crystal & space group & theory & result \\
\hline
tetragonal UB$_{4}$ & P4/mbm & r²SCAN & uranium 6d occupation number per atom 2.3; centre of gravity of the occupied U 6d states with respect to the Fermi energy -4.52 eV; uranium 5f occupation number per atom 3.0; centre of gravity of the occupied U 5f states with respect to the Fermi energy -0.82 eV; boron 2p occupation number per atom 2.3; centre of gravity of the occupied B 2p states with respect to the Fermi energy -5.25 eV \\
Zr3Ga7 & C2/m & r²SCAN & zirconium 4d occupation number per atom 3.3; centre of gravity of the occupied Zr 4d states with respect to the Fermi energy -2.37 eV; gallium 4s occupation number per atom 1.1; centre of gravity of the occupied Ga 4s states with respect to the Fermi energy -6.58 eV; gallium 4p occupation number per atom 2.0; centre of gravity of the occupied Ga 4p states with respect to the Fermi energy -3.63 eV \\
orthorhombic Mg$_{5}$Au$_{6}$Zn & Immm & r²SCAN & gold 5d occupation number per atom 9.8; centre of gravity of the occupied Au 5d states with respect to the Fermi energy -5.08 eV; zinc 3d occupation number per atom 10; centre of gravity of the occupied Zn 3d states with respect to the Fermi energy -7.77 eV \\
triclinic C$_{18}$H$_{24}$CdN$_{10}$O$_{6}$ & P$\bar{1}$ & r2SCAN+rVV10 & nitrogen 2p occupation number per atom 3.1; occupied N 2p band centre relative to the VBM -5.18 eV; hydrogen 1s occupation number per atom 0.6; occupied H 1s band centre relative to the VBM -5.49 eV \\
orthorhombic Rb$_{2}$LiNbTe$_{4}$ & Fddd & r2SCAN+rVV10 & rubidium 4p occupation number per atom 6.0; occupied Rb 4p band centre relative to the VBM -11.34 eV; niobium 4d occupation number per atom 4.1; occupied Nb 4d band centre relative to the VBM -2.23 eV; tellurium 5s occupation number per atom 1.8; occupied Te 5s band centre relative to the VBM -10.25 eV \\
hexagonal Y$_{3}$Mg$_{3}$Ag$_{2}$Ga & P$\bar{6}$2m & r²SCAN & gallium 4p occupation number per atom 3.4; centre of gravity of the occupied Ga 4p states with respect to the Fermi energy -2.07 eV \\
PaOI & R-3m & r2SCAN+rVV10 & protactinium 6d occupation number per atom 1.9; occupied Pa 6d band centre relative to the VBM -4.59 eV; protactinium 5f occupation number per atom 1.8; occupied Pa 5f band centre relative to the VBM -1.33 eV; oxygen 2p occupation number per atom 4.5; occupied O 2p band centre relative to the VBM -6.38 eV \\
orthorhombic ordered Mg$_{0.5}$Zn$_{0.5}$S & Pna2$_{1}$ & r²SCAN & zinc 3d occupation number per atom 10; occupied Zn 3d band centre relative to the VBM -5.62 eV; sulfur 3p occupation number per atom 5.4; occupied S 3p band centre relative to the VBM -1.88 eV \\
tetragonal ordered Hf$_{0.5}$Zr$_{0.5}$CoIrZn & P$\bar{4}$m2 & r²SCAN & iridium 5d occupation number per atom 8.2; centre of gravity of the occupied Ir 5d states with respect to the Fermi energy -2.85 eV; zinc 3d occupation number per atom 9.9; centre of gravity of the occupied Zn 3d states with respect to the Fermi energy -6.96 eV \\
Sc5PtCu4 & P4/mmm & r²SCAN & scandium 3d occupation number per atom 1.9; centre of gravity of the occupied Sc 3d states with respect to the Fermi energy -2.09 eV; platinum 5d occupation number per atom 9.0; centre of gravity of the occupied Pt 5d states with respect to the Fermi energy -3.85 eV; copper 3d occupation number per atom 9.7; centre of gravity of the occupied Cu 3d states with respect to the Fermi energy -3.34 eV \\
monoclinic CuZnGaSe$_{3}$ & Cm & r²SCAN & copper 3d occupation number per atom 9.8; occupied Cu 3d band centre relative to the VBM -1.84 eV; zinc 3d occupation number per atom 10; occupied Zn 3d band centre relative to the VBM -7.54 eV; gallium 4s occupation number per atom 1.1; occupied Ga 4s band centre relative to the VBM -8.18 eV \\
tetragonal LaSc$_{4}$Cu$_{5}$ & P4/mmm & r²SCAN & lanthanum 5d occupation number per atom 2.6; centre of gravity of the occupied La 5d states with respect to the Fermi energy -1.77 eV; lanthanum 4f occupation number per atom 0.2; centre of gravity of the occupied La 4f states with respect to the Fermi energy -1.32 eV; scandium 3d occupation number per atom 1.9; centre of gravity of the occupied Sc 3d states with respect to the Fermi energy -1.89 eV \\
tetragonal Rh$_{2}$PdIn$_{3}$ & P4/mmm & r²SCAN & indium 5p occupation number per atom 2.0; centre of gravity of the occupied In 5p states with respect to the Fermi energy -4.16 eV \\
hexagonal Sc$_{6}$MoBi$_{2}$ & P$\bar{6}$2m & r²SCAN & bismuth 6p occupation number per atom 4.1; centre of gravity of the occupied Bi 6p states with respect to the Fermi energy -3.06 eV \\
orthorhombic YMgGa$_{4}$ & Immm & r²SCAN & yttrium 4d occupation number per atom 2.3; centre of gravity of the occupied Y 4d states with respect to the Fermi energy -2.48 eV; gallium 4s occupation number per atom 1.1; centre of gravity of the occupied Ga 4s states with respect to the Fermi energy -6.96 eV; gallium 4p occupation number per atom 2.3; centre of gravity of the occupied Ga 4p states with respect to the Fermi energy -3.52 eV \\
tetragonal KCeCuTe$_{4}$ & P4/nmm & r2SCAN+rVV10 & potassium 3p occupation number per atom 6.0; centre of gravity of the occupied K 3p states with respect to the Fermi energy -14.38 eV; cerium 5d occupation number per atom 2.0; cerium 4f occupation number per atom 1.2; centre of gravity of the occupied Ce 4f states with respect to the Fermi energy -0.52 eV; copper 3d occupation number per atom 9.8 \\
monoclinic Hg$_{2}$O(NO$_{3}$) & P2$_{1}$/c & r2SCAN+rVV10 & mercury 5d occupation number per atom 9.8; occupied Hg 5d band centre relative to the VBM -5.41 eV; nitrogen 2p occupation number per atom 1.8; occupied N 2p band centre relative to the VBM -8.32 eV; oxygen 2p occupation number per atom 4.7; occupied O 2p band centre relative to the VBM -3.61 eV \\
rhombohedral Sc$_{3}$MgCo$_{8}$ & R3m & r²SCAN & scandium 3d occupation number per atom 2.0; centre of gravity of the occupied Sc 3d states with respect to the Fermi energy -2.26 eV; cobalt 3d occupation number per atom 7.8; centre of gravity of the occupied Co 3d states with respect to the Fermi energy -2.62 eV \\
trigonal Ra$_{3}$CdGe$_{2}$O$_{8}$ & P$\bar{3}$m1 & r²SCAN & cadmium 4d occupation number per atom 10; occupied Cd 4d band centre relative to the VBM -6.29 eV; germanium 4s occupation number per atom 0.5; occupied Ge 4s band centre relative to the VBM -6.13 eV; germanium 4p occupation number per atom 1.0; occupied Ge 4p band centre relative to the VBM -3.09 eV \\
tetragonal Sr$_{2}$PtZn$_{3}$Ga$_{4}$ & P$\bar{4}$m2 & r²SCAN & gallium 4p occupation number per atom 2.9; centre of gravity of the occupied Ga 4p states with respect to the Fermi energy -2.65 eV \\
monoclinic Rb$_{5}$PaO$_{5}$ & C2/c & r²SCAN & rubidium 4p occupation number per atom 5.9; occupied Rb 4p band centre relative to the VBM -10.60 eV; protactinium 6d occupation number per atom 1.9; occupied Pa 6d band centre relative to the VBM -2.17 eV; protactinium 5f occupation number per atom 1.5; occupied Pa 5f band centre relative to the VBM -1.25 eV \\
tetragonal SrPd$_{2}$P$_{2}$ & I4/mmm & r²SCAN & palladium 4d occupation number per atom 9.3; centre of gravity of the occupied Pd 4d states with respect to the Fermi energy -3.38 eV; phosphorus 3p occupation number per atom 3.8; centre of gravity of the occupied P 3p states with respect to the Fermi energy -4.25 eV \\
Rh5IrS8 & F-43m & r²SCAN & rhodium 4d occupation number per atom 7.9; centre of gravity of the occupied Rh 4d states with respect to the Fermi energy -2.97 eV; iridium 5d occupation number per atom 7.7; centre of gravity of the occupied Ir 5d states with respect to the Fermi energy -3.30 eV; sulfur 3p occupation number per atom 4.3; centre of gravity of the occupied S 3p states with respect to the Fermi energy -4.75 eV \\
MnAlTeO6 & C2/c & r2SCAN+U & manganese 3d occupation number per atom 4.8; occupied Mn 3d band centre relative to the VBM -3.63 eV; aluminum 3p occupation number per atom 0.6; occupied Al 3p band centre relative to the VBM -4.44 eV; tellurium 5s occupation number per atom 0.7; occupied Te 5s band centre relative to the VBM -9.96 eV \\